Simulation summary

We ran DFT-r2SCAN on Nb2V3Al (No. 194) and found that its lattice parameter a is 4.910 Å and its c lattice constant is 8.723 Å.

We ran DFT-r2SCAN on Hf2TiGeO8 (No. 10) and found that its lattice parameter a is 4.674 Å, its lattice constant b is 3.078 Å and its c lattice constant is 9.352 Å.

We ran DFT-HSE06 on Sr2H2BrI (No. 99) and found that its lattice parameter a is 4.237 Å and its c lattice constant is 8.250 Å.

We ran DFT-r2SCAN on a Zn_Ag center in Au4Ag (No. 87) (25% Zn doping) and found that its lattice parameter a is 6.467 Å, its c lattice constant is 4.147 Å, its average distance from the impurity site to the 12 nearest atoms is 2.872 Å and its relative variation of the volume per atom is -0.763 %.

When a P_O center (5-fold site) in BaO3 (No. 41) (16.7% P doping) is calculated with DFT-HSE06, the lattice parameter a is 6.613 Å, the lattice constant b is 6.717 Å, the c lattice constant is 6.792 Å, the average distance from the impurity site to the 2 nearest atoms is 1.569 Å and the relative variation of the volume per atom is 10.96 %.

We ran DFT-r2SCAN on Fe-site vanadium (site 2 of 2) in iron disilicide (No. 64) (on 1 of 16 sublattice sites) and found that its lattice parameter a is 9.845 Å, its lattice constant b is 7.730 Å, its c lattice constant is 7.787 Å, its average distance from the impurity site to the 8 nearest atoms is 2.457 Å and its relative variation of the volume per atom is 1.063 %.

When an As_Si center in wurtzite-stannite Cu2HgSiSe4 (on 1 of 4 sublattice sites) is calculated with DFT-r2SCAN, the lattice parameter a is 8.064 Å, the lattice constant b is 6.867 Å, the c lattice constant is 6.616 Å, the average distance from the impurity site to the 4 nearest atoms is 2.517 Å and the relative variation of the volume per atom is 1.645 %.

We ran DFT-PBEsol on CoFe (No. 99) and found that its lattice parameter a is 2.787 Å and its c lattice constant is 11.28 Å.

We ran DFT-r2SCAN on Al4As3Sb (No. 8) and found that its lattice parameter a is 13.47 Å, its lattice constant b is 8.186 Å and its c lattice constant is 9.775 Å.

We ran r2SCAN+rVV10 on an Y_Bi center (site 2 of 2) in GeBi4Te7 (No. 164) (on 1 of 16 sublattice sites) and found that its lattice parameter a is 4.355 Å, its c lattice constant is 24.50 Å, its average distance from the impurity site to the 6 nearest atoms is 3.090 Å and its relative variation of the volume per atom is 0.154 %.

When Ti2GaSi2 (No. 12) is calculated with DFT-r2SCAN, the lattice parameter a is 8.155 Å, the c lattice constant is 3.699 Å, the theoretical density is 4.914 g/cm^3, the average nearest-neighbor distance is 2.475 Å and the average distance from Ti to its 8 nearest neighbors is 2.696 Å.

When Co2Ni3Al2 (No. 12) is calculated with DFT-PBEsol, the lattice parameter a is 7.609 Å, the lattice constant b is 3.634 Å, the c lattice constant is 5.748 Å, the theoretical density is 7.430 g/cm^3, the average nearest-neighbor distance is 2.396 Å and the β angle of the conventional unit cell is 101.9 degrees.